Task: estimate the r2SCAN meta-GGA result for NaLaSe2 in P-3m1.
Answer: orientationally averaged effective hole mass (harmonic average) 0.652 m₀

Q: What does AK13 give for Ba2SnS3 in C2/c?
A: The computed band gap is 3.11 eV.

Q: What does MACE-MPA-0 (machine-learned potential) give for ZrCo3B in Pm-3m?
A: The polycrystalline longitudinal sound velocity is 6.357 km/s, the transverse wave speed cT in a polycrystalline solid is 3.384 km/s and the elastic Debye temperature θD is 496.2 K.

Task: estimate the HSE06 hybrid DFT result for HfSiS4 in I41/amd.
Answer: computed Eg^dir 2.920 eV and orientationally averaged effective hole mass (harmonic average) 0.913 m₀

Task: estimate the HSE06 hybrid DFT result for VRhZn in P4/nmm (-3% biaxial strain in the (001) plane).
Answer: computed band gap 0.00 eV

Task: estimate the GGA-PBEsol result for Mg3InSc4Ni2 in Amm2 (remark: doubtful: the cell and its end members may not have kept one structure).
Answer: mixing energy relative to Mg2Sc2Ni and In2Sc2Ni in the I4/mmm structure -49.86 meV/atom

Task: estimate the HSE06 hybrid DFT result for ScPo in P63/mmc.
Answer: D(E) averaged from about 0.2 eV below to about 0.2 eV above EF 0.533 states/eV per atom

Task: estimate the GGA-PBEsol result for Sn7C in P-43m (+3% shear strain between [001] and [110]) (remark: without LO-TO splitting).
Answer: top zone-centre optical mode 441 cm-1